Q: What does DFT (PBEsol) give for AlGa$_{5}$N$_{5}$As (space group Cm)?
A: The density of electronic states g(E) within roughly 0.4 eV on either side of the Fermi level is 0.047 states/eV per atom.

Q: What does WC give for the (100) surface plane of ordered Cd$_{0.2}$Zn$_{0.8}$Te (space group I$\bar{4}$) (9.7 Å slab) (remark: doubtful: it includes the strain energy of another functional's geometry)?
A: The surface formation energy is 0.7 J/m².

Task: estimate the r²SCAN+rVV10 result for a gallium dopant on a tin site (Ga$_{Sn}$) (site 2 of 2) in ordered Sn$_{0.6}$Ge$_{0.4}$Se$_{2}$ (space group P$\bar{3}$m1) (1/9 substitution).
Answer: density of electronic states g(E) within roughly 0.4 eV on either side of the Fermi level 0.334 states/eV per atom

Task: estimate the DFT (PBEsol) result for intermetallic Ba$_{3}$Ag$_{2}$Au$_{2}$In$_{2}$ (space group Cm).
Answer: formation energy -0.5 eV atom⁻¹

Q: What does r2SCAN meta-GGA give for a mercury dopant on a gold site (Hg$_{Au}$) in lanthanum nickel gold antimonide (La$_{2}$Ni$_{4}$AuSb$_{3}$) (space group P$\bar{4}$m2) (1/4 substitution)?
A: The energy of substitution is 0.4 eV.

Task: estimate the DFT-LDA result for a sheet of SnGeSSe3 (space group P21/m) (1 layer).
Answer: VBM depth below vacuum 5.9 eV

Q: What does HSE06 hybrid DFT give for the (100) surface plane of tantalum arsenide (TaAs$_{2}$) (space group I4/mmm) (10.2 Å slab)?
A: The calculated bandgap energy is 0.0 eV.

Q: What does r2SCAN meta-GGA give for Bi substituting for As (site 2 of 2) in B5P2As2Sb (space group R3m) (1 in 6)?
A: The unit-cell parameter a is 3.417 angstrom, the length of lattice vector c is 41.91 angstrom, the ⟨d⟩ from the doped site to its 4 NNs is 2.282 angstrom and the ΔV$_{atom}$/V$_{atom}$ is 2.854 %.

Task: estimate the AM05 result for the (10$\bar{1}$0) surface plane of intermetallic Zr$_{2}$VCo$_{3}$ (space group P6$_{3}$/mmc) (13.0 Å slab).
Answer: density of electronic states g(E) within roughly 0.2 eV on either side of the Fermi level 1.248 states/eV per atom

Task: estimate the r²SCAN+D3(BJ) result for a sheet of LaHBr$_{2}$ (space group P6$_{3}$/mmc) (N = 3 layers).
Answer: electron affinity 3.1 eV

Task: estimate the r²SCAN+rVV10 result for a palladium dopant on a nickel site (Pd$_{Ni}$) in intermetallic ZrNi$_{4}$In (space group F$\bar{4}$3m) (1/16 substitution).
Answer: density of electronic states g(E) within roughly 0.4 eV on either side of the Fermi level 0.785 states/eV per atom

Task: estimate the r²SCAN+D3(BJ) result for a sheet of CuSe$_{2}$Cl (space group P2$_{1}$/c) (N = 2 layers).
Answer: electron effective mass m* 1.12 m₀

Q: What does TASK give for intermetallic ScHf$_{2}$Pt$_{9}$ (space group P4/mmm) (remark: doubtful)?
A: The density of electronic states g(E) within roughly 0.4 eV on either side of the Fermi level is 0.337 states/eV per atom.

Q: What does HSE06 hybrid DFT give for the (100) surface of VW3N4 (space group Imm2) (7.1 Å film)?
A: The calculated bandgap energy is 0.0 eV.

Q: What does PET-OMat-S (machine-learned potential) give for the (10-10) surface of Sc4RuZnGa2 (space group R-3m) (6.7 Å film)?
A: The surface formation energy is 1.4 J/m².

Task: estimate the DFT (PBEsol) result for Re substituting for W (6-fold site) in W5Si3 (space group C2/c) (1 in 20).
Answer: energy of substitution 0.1 eV

Q: What does SevenNet-0 (machine-learned potential) give for HgLiRbKF$_{6}$ (space group F$\bar{4}$3m)?
A: The formation energy is -2.2 eV atom⁻¹.

Q: What does r2SCAN meta-GGA give for the (001) surface plane of Ti$_{5}$C$_{4}$O (space group Immm) (22.8 Å slab)?
A: The density of electronic states g(E) within roughly 0.2 eV on either side of the Fermi level is 0.256 states/eV per atom.

Q: What does DFT (PBEsol) give for intermetallic YRhZn$_{2}$Cd$_{2}$ (space group Imm2) (remark: doubtful: the cell is unstable against strain in DFT)?
A: The isotropic shear modulus μ (Hill approximation) is 41.87 GPa, the polycrystalline Young's modulus (Hill) is 111.2 GPa, the VRH Poisson's ratio is 0.328, the longitudinal wave velocity of the polycrystalline aggregate is 4.329 km/s, the transverse acoustic velocity v$_{T}$ in polycrystalline form is 2.192 km/s and the Debye temperature from elastic wave velocities is 282.4 K.

Task: estimate the HSE06 hybrid DFT result for the (100) surface plane of intermetallic Ti$_{2}$TaW$_{2}$Mo$_{4}$ (space group C2/m) (19.1 Å slab).
Answer: workfunction 4.2 eV

Q: What does mBJ give for a neutral gallium-site vacancy (V$_{Ga}$) in Al$_{4}$GaP$_{4}$As (space group I$\bar{4}$) (40-atom supercell)?
A: The total spin moment m$_{s}$ of the cell is 3 μB and the largest atomic spin magnetic moment is 0.312 μB.

Q: What does DFT (PBEsol) give for a Sn atom occupying a Bi lattice site in BiCs2I6In (space group R-3) (1 out of 4) (remark: doubtful)?
A: The energy of substitution is -0.4 eV.

Task: estimate the r2SCAN meta-GGA result for the (110) surface plane of ordered Mg$_{0.5}$Zn$_{0.5}$La (space group Fm$\bar{3}$m) (8.0 Å slab).
Answer: average nearest-neighbor distance 3.220 angstrom, separation of the film's two opposite outermost atomic planes 5.937 angstrom and minimum interatomic distance 3.109 angstrom

Q: What does HSE06 hybrid DFT give for a neutral Sn vacancy in AgInSn (space group P2/m) (24-atom cell, from the pure elements) (remark: doubtful: it includes the strain energy of another functional's geometry)?
A: The defect formation energy is 0.5 eV.